SrZn2Sb2 (P-3m1) by r²SCAN+rVV10 -> ΔHf -0.59 eV/atom
CsMgCo2O6 (P-1) by r²SCAN -> ΔHf -1.51 eV/atom